DFT results

[r2SCAN meta-GGA] V_O with 2 added H near the a-SiO₂/a-InGaZnO₄ interface, a-InGaZnO₄ side of interface 1, d = 1.3 Å (remark: one site in one model; a lower structure may be missing; the passivant doesn't stay bonded at the defect; includes a wider rearrangement of the stack; an unsure charge correction; not checked against measurements): passivation energy with respect to molecular H₂ for EF at midgap of amorphous InGaZnO₄ (exothermic < 0) = -2.66 eV